[SevenNet-0 (machine-learned potential)] Ba₂MgSe₂I₂ (space group I4/mmm): VRH shear modulus G = 10.53 GPa, Hill Young's modulus E_H = 28.09 GPa, C11 = 49.18 GPa, C12 = 23.69 GPa, C13 = 16.95 GPa, C33 = 42.33 GPa
[SG4] niobium subnitride (Nb₂N) (space group P4₂/mnm): atomic volume = 13.4 Å³/atom
[r2SCAN+rVV10] Ba₂CoGa (space group R3m): atomic volume = 34.5 Å³/atom
[r2SCAN] tristrontium diarsenide (Sr₃As₂) (space group P3̄m1) (remark: doubtful: it relaxed to a cell whose proportions differ from the given one's by over 8%): directionally averaged hole effective mass (harmonic mean) = 0.444 m₀, VRH shear modulus G = 11.86 GPa, Hill Young's modulus E_H = 30.66 GPa, C11 = 66.48 GPa, C12 = 30.95 GPa
[PBEsol] Cu4ZrS4 (space group I-42m), +1.6% biaxial strain in the (110) plane, other dimensions held: theoretical band gap = 1.51 eV
[r2SCAN] RhBiS (space group P2₁3): ΔH_f = -0.49 eV atom⁻¹
[rVV10] Zr₂SnS₂Se₄ (space group P3m1), -2.4% uniaxial strain along [11-20]: total energy per atom referenced to zero strain = 4.853 meV per atom, uniaxial stress σ (positive in tension) = -2.608 GPa
[PBEsol] AuZn₅ (space group P6̄2m), at 7.5 GPa: frequency of the lowest Γ-point optical mode (negative values denote imaginary frequencies) = 101.0 cm⁻¹
[vdW-DF-C09] Zr₃Ge (space group Pm3̄m), on the lattice of Ti3Ge: density of states within about 0.2 eV of the Fermi energy = 1.004 states/eV per atom, average Fermi velocity = 4.308 10⁵ m/s
[SOGGA11] TiV₅C₄N₂ (space group C2): theoretical band gap = 0.00 eV
[AM05] Sn₂Pb₂S₃Se (space group Cm): atomic volume = 25.4 Å³/atom
[r2SCAN] Ga₄CO₄ (space group I4̄), +1% uniaxial strain along [110]: theoretical smallest valence-to-conduction band gap at the same k-point = 2.561 eV
[PET-OMAD-S (machine-learned potential)] B33 ZrNi (remark: without LO-TO splitting): highest-frequency Γ mode without LO–TO splitting = 218 cm⁻¹
[HSE06] Sc2ZrN3 (space group Immm): B_0 = 237 GPa
[HSE06] TiCoSi (space group P4/nmm), at 5 GPa: atomic volume = 12.6 Å³/atom
[LDA] CaMgS₂ (space group Cmcm) (remark: doubtful: it includes the strain energy of another functional's geometry): ΔE relative to R3̄m = 82.61 meV per atom